{"compound": "SiC", "space_group": "P63mc", "system": "(0001) double Shockley stacking fault (6,2), 4H, Zhdanov symbol counted toward the Si-face, in-plane biaxial strain ε∥ = +2% (tensile), one fault per 50 Å", "method": "r²SCAN", "remark": "not checked against measurements", "calculated band gap of the perfect crystal [eV]": 2.528}
{"compound": "BeO", "space_group": "P63mc", "system": "(0001) intrinsic stacking fault with ...ABABCBCB... stacking, εzz = −3% (z ∥ plane normal), enthalpy at the corresponding fixed σzz, repeat distance 49 Å", "method": "r²SCAN", "remark": "not checked against measurements", "calculated band gap of the perfect crystal [eV]": 8.763}